Simulation summary

Calculations on a rhodium-on-germanium substitution in Ge₄Se₃S in P1̄ (ordered alloy phase, 2i site with 1 S and 2 Se in the first coordination shell, ⟨d⟩ = 2.53 Å, atoms exchanged with pure-element reservoirs) with r2SCAN+rVV10 with HSE06 band edges (remark: a lower state may be missing; not checked against measurements) yield an E_form (EF at midgap) of 0.44 eV and an energetically most favorable charge state, Fermi level halfway between VBM and CBM of 0.00 e.